Simulation summary

DFT-PBEsol run on polar Pca2₁ Hf₀.₅Zr₀.₅O₂ containing Ga on 6.25% of cation sites together with compensating O-site vacancies on 1.56% of O sites, coherently strained (111) film, -1% biaxial, disorder represented by one Hf₁₅Zr₁₅Ga₂O₆₃ quasirandom cell, single ferroelectric domain, 1-axis long, 3-axis parallel to the fluorite-referenced polarization (remark: not checked against measurements) finished: piezoelectric constant d33,f of a clamped film (along its normal) = -6.85 pm/V
DFT-PBEsol run on polar Pca2₁ ZrO₂ containing Gd on 6.25% of cation sites together with compensating O-site vacancies on 1.56% of O sites, coherently strained (001) film, +1% biaxial, disorder represented by one Zr₃₀Gd₂O₆₃ quasirandom cell, single ferroelectric domain, 1-axis long, 3-axis parallel to the fluorite-referenced polarization (remark: not checked against measurements) finished: piezoelectric constant d33,f of a clamped film (along its normal) = -4.30 pm/V
DFT-r2SCAN run on polar orthorhombic ZrO₂ with Ge substituting for 6.25% of the cations, coherently strained (111) film, 0% biaxial, disorder represented by one Zr₃₀Ge₂O₆₄ quasirandom cell, single ferroelectric domain, 1-axis long, 3-axis parallel to the fluorite-referenced polarization (remark: not checked against measurements) finished: piezoelectric constant d33,f of a clamped film (along its normal) = -4.23 pm/V
r2SCAN+rVV10 run on wurtzite AlN with 16.7% Zn and 16.7% Ti on the cation sublattice, (0001) growth plane, -2% biaxial strain, one quasi-random Al₃₂Zn₈Ti₈N₄₈ simulation cell, free of domain walls (remark: this method missed its lab check) finished: piezoelectric constant d33,f of a clamped film (along its normal) = 3.11 pm/V
r2SCAN+rVV10 run on polar Pca2₁ ZrO₂ containing La on 6.25% of cation sites together with compensating O-site vacancies on 1.56% of O sites, coherently strained (111) film, 0% biaxial, disorder represented by one Zr₃₀La₂O₆₃ quasirandom cell, single ferroelectric domain, 1-axis long, 3-axis parallel to the fluorite-referenced polarization (remark: not checked against measurements) finished: piezoelectric constant d33,f of a clamped film (along its normal) = -3.62 pm/V
DFT-r2SCAN run on polar orthorhombic ZrO₂ whose cation sites are 12.5% Al and 6.25% Ge, with 3.12% of the O sites vacant to compensate, cell and ions relaxed to zero stress, single Zr₂₆Al₄Ge₂O₆₂ SQS cell, single-domain state, 1 along the long axis, 3 along P measured from the fluorite phase (remark: not checked against measurements; the polar phase is strongly distorted) finished: piezoelectric constant d33,f of a clamped film (along c) = -11.30 pm/V
DFT (LDA) run on polar Pca2₁ Hf₀.₅Zr₀.₅O₂ containing Sc on 6.25% of cation sites together with compensating O-site vacancies on 1.56% of O sites, coherently strained (111) film, +1% biaxial, disorder represented by one Hf₁₅Zr₁₅Sc₂O₆₃ quasirandom cell, single ferroelectric domain, 1-axis long, 3-axis parallel to the fluorite-referenced polarization (remark: not checked against measurements) finished: piezoelectric constant d33,f of a clamped film (along its normal) = -0.45 pm/V
DFT-r2SCAN run on wurtzite AlN with Ca on 16.7% of the cation sites and Hf on 16.7% of the cation sites, (0001) film at +1% biaxial strain, one quasi-random Al32Ca8Hf8N48 cell, single domain (remark: the same calculation in r2SCAN+rVV10 missed its lab check) finished: piezoelectric constant d33,f of a clamped film (along its normal) = 8.91 pm/V
DFT-r2SCAN run on Y-substituted wurtzite GaN (33.3% cation-site substitution), (0001) growth plane, -2% biaxial strain, one quasi-random Ga₃₂Y₁₆N₄₈ simulation cell, free of domain walls (remark: the same calculation in r2SCAN+rVV10 missed its lab check) finished: piezoelectric constant d33,f of a clamped film (along its normal) = 5.15 pm/V
DFT-r2SCAN run on polar Pca2₁ HfO₂ containing Sr on 3.12% of cation sites together with compensating O-site vacancies on 1.56% of O sites, coherently strained (111) film, -2% biaxial, disorder represented by one Hf₃₁SrO₆₃ quasirandom cell, single ferroelectric domain, 1-axis long, 3-axis parallel to the fluorite-referenced polarization (remark: not checked against measurements) finished: piezoelectric constant d33,f of a clamped film (along its normal) = -3.69 pm/V
DFT-r2SCAN run on wurtzite AlN with 8.33% Ca and 8.33% Hf on the cation sublattice, (0001) growth plane, +2% biaxial strain, one quasi-random Al₄₀Ca₄Hf₄N₄₈ simulation cell, free of domain walls (remark: the same calculation in r2SCAN+rVV10 missed its lab check) finished: piezoelectric constant d33,f of a clamped film (along its normal) = 8.89 pm/V
DFT-PBEsol run on wurtzite GaN with 16.7% Zn and 16.7% Ti on the cation sublattice, (0001) growth plane, -2% biaxial strain, one quasi-random Ga₃₂Zn₈Ti₈N₄₈ simulation cell, free of domain walls (remark: the same calculation in r2SCAN+rVV10 missed its lab check) finished: piezoelectric constant d33,f of a clamped film (along its normal) = 1.65 pm/V
DFT (LDA) run on B-substituted wurtzite AlN (4.17% cation-site substitution), (0001) growth plane, +1% biaxial strain, one quasi-random Al₄₆B₂N₄₈ simulation cell, free of domain walls (remark: the same calculation in r2SCAN+rVV10 missed its lab check) finished: piezoelectric constant d33,f of a clamped film (along its normal) = 5.26 pm/V
DFT-PBEsol run on Ga-substituted wurtzite Al₀.₆₇Sc₀.₃₃N (8.33% cation-site substitution), (0001) growth plane, -3% biaxial strain, one quasi-random Al₂₈Sc₁₆Ga₄N₄₈ simulation cell, free of domain walls (remark: the same calculation in r2SCAN+rVV10 missed its lab check) finished: piezoelectric constant d33,f of a clamped film (along its normal) = 5.33 pm/V
DFT-PBEsol run on polar Pca2₁ ZrO₂ containing Y on 6.25% of cation sites together with compensating O-site vacancies on 1.56% of O sites, coherently strained (001) film, -2% biaxial, disorder represented by one Zr₃₀Y₂O₆₃ quasirandom cell, single ferroelectric domain, 1-axis long, 3-axis parallel to the fluorite-referenced polarization (remark: not checked against measurements; functionals disagree widely) finished: piezoelectric constant d33,f of a clamped film (along its normal) = -2.12 pm/V
DFT (LDA) run on polar orthorhombic (Pca21) HfO₂ with Al on 12.5% of the cation sites and Ta on 12.5% of the cation sites, cell and ions relaxed to zero stress, single Hf₂₄Al₄Ta₄O₆₄ SQS cell, single-domain state, 1 along the long axis, 3 along P measured from the fluorite phase (remark: not checked against measurements) finished: piezoelectric constant d33,f of a clamped film (along c) = -3.89 pm/V
DFT-r2SCAN run on Lu-substituted wurtzite GaN (16.7% cation-site substitution), (0001) growth plane, +1% biaxial strain, one quasi-random Ga₄₀Lu₈N₄₈ simulation cell, free of domain walls (remark: the same calculation in r2SCAN+rVV10 missed its lab check) finished: piezoelectric constant d33,f of a clamped film (along its normal) = 5.12 pm/V
DFT-PBEsol run on Gd-substituted wurtzite AlN (16.7% cation-site substitution), (0001) growth plane, -1% biaxial strain, one quasi-random Al₄₀Gd₈N₄₈ simulation cell, free of domain walls (remark: the same calculation in r2SCAN+rVV10 missed its lab check) finished: piezoelectric constant d33,f of a clamped film (along its normal) = 5.05 pm/V
r2SCAN+rVV10 run on polar orthorhombic (Pca21) HfO2 with Al on 6.25% of the cation sites, Si on 3.12% of the cation sites and compensating vacancies on 1.56% of the O sites, stress-free, one quasi-random Hf29Al2SiO63 cell, single domain, axis 1 the long one and 3 along the polarization as counted from fluorite (remark: not checked against measurements) finished: piezoelectric constant d33,f of a clamped film (along c) = -6.04 pm/V
r2SCAN+rVV10 run on polar orthorhombic ZrO₂ with Si substituting for 6.25% of the cations, coherently strained (001) film, -1% biaxial, disorder represented by one Zr₃₀Si₂O₆₄ quasirandom cell, single ferroelectric domain, 1-axis long, 3-axis parallel to the fluorite-referenced polarization (remark: not checked against measurements) finished: piezoelectric constant d33,f of a clamped film (along its normal) = -3.68 pm/V
DFT-PBEsol run on polar orthorhombic (Pca21) Hf0.5Zr0.5O2 with Mg on 3.12% of the cation sites and compensating vacancies on 1.56% of the O sites, (111) film at +1% biaxial strain, one quasi-random Zr16Hf15MgO63 cell, single domain, axis 1 the long one and 3 along the polarization as counted from fluorite (remark: not checked against measurements) finished: piezoelectric constant d33,f of a clamped film (along its normal) = -0.95 pm/V
DFT-PBEsol run on In-substituted wurtzite AlN (33.3% cation-site substitution), (0001) growth plane, +1% biaxial strain, one quasi-random Al₃₂In₁₆N₄₈ simulation cell, free of domain walls (remark: the same calculation in r2SCAN+rVV10 missed its lab check) finished: piezoelectric constant d33,f of a clamped film (along its normal) = 5.04 pm/V
r2SCAN+rVV10 run on wurtzite AlN with Y on 33.3% of the cation sites, (0001) film at +1% biaxial strain, one quasi-random Al32Y16N48 cell, single domain (remark: this method missed its lab check) finished: piezoelectric constant d33,f of a clamped film (along its normal) = 10.32 pm/V
DFT-r2SCAN run on Sc-substituted wurtzite AlN (33.3% cation-site substitution), (0001) growth plane, 0% biaxial strain, one quasi-random Al₃₂Sc₁₆N₄₈ simulation cell, free of domain walls (remark: not checked against measurements) finished: piezoelectric constant d33,f of a clamped film (along its normal) = 11.35 pm/V